| Compound | Space group | Functional | Remark | Formation energy [eV/atom] |
|---|---|---|---|---|
| Sc2CoIn8 | P4/mmm | HSE06 | - | -0.24 |
| Ba2SrIrSe6 | Fm-3m | PET-OMat-S (machine-learned potential) | - | -1.01 |
| chromium disulfide | Fmm2 | LDA | doubtful: it includes the strain energy of another functional's geometry | -0.88 |
| Zr3MnPd4 | P4/mmm | MACE-MPA-0 (machine-learned potential) | - | -0.57 |
| Pb3CdS4 | Amm2 | SevenNet-0 (machine-learned potential) | doubtful: it includes the strain energy of another functional's geometry | -0.47 |
| Ti3Pd2PtGe2Si | Amm2 | MS-B86bl | - | -0.86 |
| Hf3S3Se2Te | P3m1 | optB88-vdW | doubtful: it includes the strain energy of another functional's geometry | -1.58 |
| Ir7Ni | Fm-3m | r²SCAN | - | 0.02 |
| TiSiC2 | P-4m2 | HSE06 | - | -0.13 |
| Cu7Tl | Fm-3m | r2SCAN-L | - | 0.18 |
| K2HfBr5I | I4mm | rev-vdW-DF2 | - | -1.79 |
| perovskite potassium zinc fluoride | Pm-3m | AM05 | - | -2.46 |
| ScInSe2 | R-3m | SevenNet-0 (machine-learned potential) | - | -1.20 |
| Ta4Pt3 | P6/mmm | MACE-MPA-0 (machine-learned potential) | - | -0.47 |
| Mg2PbZnTe4 | Pm | LDA | - | -0.50 |
| BaNiTe2O8 | R-3 | LDA | - | -1.46 |